{"compound": "Ge1 Si5 W3", "space_group": "Fmm2", "system": "vanadium atom occupying a W lattice site (next to 1 Ge and 9 Si), 1/9 substitution", "method": "r2SCAN+SOC", "remark": "doubtful: it includes the strain energy of another functional's geometry", "energy of substitution [eV]": -0.5}